First-principles data

According to transition-state theory on PBEsol, W on Ru(0001)-supported pseudomorphic bilayer Rh (one adatom) (remark: not checked against measurements; the added element's arrangement is assumed) has a rate per path of hopping in the easiest direction (25 °C) of 3500 s⁻¹, a rate per path of hopping in the easiest direction (100 °C) of 220000 s⁻¹, a rate per path of hopping in the easiest direction (250 °C) of 2.4e+07 s⁻¹ and a rate per path of hopping in the easiest direction (400 °C) of 3.3e+08 s⁻¹. At the transition-state theory on PBEsol with r²SCAN+rVV10's prefactor level, one Mn adatom on graphene stretched biaxially by 1.5% (remark: the same calculation in r2SCAN+rVV10 missed its lab check on barriers; a closer site of lower spin may have been missed; only a scale, as the barrier is under 3 kT) shows a rate per path of hopping in the easiest direction (250 °C) of 2.4e+11 s⁻¹ and a rate per path of hopping in the easiest direction (400 °C) of 4.4e+11 s⁻¹. At the transition-state theory on r²SCAN+rVV10 level, a single Au adatom on monolayer WS2 under 3% of biaxial tension (remark: this method missed its lab check on barriers; the prefactor is assumed, and may be tenfold off; only a scale, as the barrier is under 3 kT) shows a rate per path of hopping in the easiest direction (250 °C) of 1.2e+12 s⁻¹ and a rate per path of hopping in the easiest direction (400 °C) of 2.5e+12 s⁻¹. At the transition-state theory on PBEsol with r²SCAN+rVV10's prefactor level, a single Ti adatom on monolayer h-BN under 1.5% of biaxial tension (remark: the same calculation in r2SCAN+rVV10 missed its lab check on barriers; a closer site of lower spin may have been missed) shows a rate per path of hopping in the easiest direction (25 °C) of 6.6e+07 s⁻¹, a rate per path of hopping in the easiest direction (100 °C) of 6.5e+08 s⁻¹, a rate per path of hopping in the easiest direction (250 °C) of 9e+09 s⁻¹ and a rate per path of hopping in the easiest direction (400 °C) of 3.8e+10 s⁻¹. According to transition-state theory on rev-vdW-DF2, a single Bi adatom on bare tetragonal W2N(001), of the β-Mo2N type (remark: the same calculation in r2SCAN+rVV10 missed its lab check on barriers; the surface is metastable, as it has a lower form) has a rate per path of hopping in the easiest direction (25 °C) of 1.1e-13 s⁻¹, a rate per path of hopping in the easiest direction (100 °C) of 1.4e-08 s⁻¹, a rate per path of hopping in the easiest direction (250 °C) of 0.0090 s⁻¹ and a rate per path of hopping in the easiest direction (400 °C) of 15 s⁻¹. At the transition-state theory on RPBE with r²SCAN+rVV10's prefactor level, a single Al atom adsorbed on clean TiC(100) (remark: the same calculation in r2SCAN+rVV10 missed its lab check on barriers) shows a rate per path of hopping in the easiest direction (25 °C) of 240000 s⁻¹, a rate per path of hopping in the easiest direction (100 °C) of 6e+06 s⁻¹, a rate per path of hopping in the easiest direction (250 °C) of 2.4e+08 s⁻¹ and a rate per path of hopping in the easiest direction (400 °C) of 1.8e+09 s⁻¹. At the transition-state theory on r²SCAN+rVV10 level, a single Ru atom adsorbed on Ag(111) at a biaxial strain of −1.5% (remark: not checked against measurements; only a scale, as the barrier is under 3 kT) shows a rate per path of hopping in the easiest direction (25 °C) of 4.6e+11 s⁻¹, a rate per path of hopping in the easiest direction (100 °C) of 5.9e+11 s⁻¹, a rate per path of hopping in the easiest direction (250 °C) of 7.9e+11 s⁻¹ and a rate per path of hopping in the easiest direction (400 °C) of 9.2e+11 s⁻¹. According to transition-state theory on r²SCAN+rVV10 with PBEsol's prefactor, Mg/Rh(111) (single adatom) (remark: this method missed its lab check on barriers; the slab's magnetism may be an artefact) has a rate per path of hopping in the easiest direction (25 °C) of 9.3e+10 s⁻¹. According to transition-state theory on r²SCAN+rVV10 with rev-vdW-DF2's prefactor, an adsorbed Pb monomer on the clean (001) surface of beta-Mo2N (remark: this method missed its lab check on barriers; the slab's magnetism may be an artefact) has a rate per path of hopping in the easiest direction (25 °C) of 0.0024 s⁻¹, a rate per path of hopping in the easiest direction (100 °C) of 2.5 s⁻¹, a rate per path of hopping in the easiest direction (250 °C) of 6600 s⁻¹ and a rate per path of hopping in the easiest direction (400 °C) of 520000 s⁻¹. At the transition-state theory on PBEsol with r²SCAN+rVV10's prefactor level, Zr/Ir(111) (single adatom) (remark: the same calculation in r2SCAN+rVV10 missed its lab check on barriers) shows a rate per path of hopping in the easiest direction (25 °C) of 370000 s⁻¹, a rate per path of hopping in the easiest direction (100 °C) of 8.8e+06 s⁻¹, a rate per path of hopping in the easiest direction (250 °C) of 3.3e+08 s⁻¹ and a rate per path of hopping in the easiest direction (400 °C) of 2.4e+09 s⁻¹. At the transition-state theory on RPBE level, a single Ga adatom on Ni(111) (remark: the same calculation in r2SCAN+rVV10 missed its lab check on barriers; only a scale, as the barrier is under 3 kT) shows a rate per path of hopping in the easiest direction (25 °C) of 1.7e+11 s⁻¹, a rate per path of hopping in the easiest direction (100 °C) of 2.6e+11 s⁻¹, a rate per path of hopping in the easiest direction (250 °C) of 4.2e+11 s⁻¹ and a rate per path of hopping in the easiest direction (400 °C) of 5.6e+11 s⁻¹. At the transition-state theory on r²SCAN+rVV10 level, a single P atom adsorbed on clean orthorhombic NiSi(010) (Pnma axes, b shortest) (remark: this method missed its lab check on barriers; probably depends on the cell's size; the thin slab distorts; the surface is metastable, as it has a lower form) shows a rate per path of hopping in the easiest direction (25 °C) of 0.0054 s⁻¹, a rate per path of hopping in the easiest direction (100 °C) of 5.8 s⁻¹, a rate per path of hopping in the easiest direction (250 °C) of 17000 s⁻¹ and a rate per path of hopping in the easiest direction (400 °C) of 1.4e+06 s⁻¹.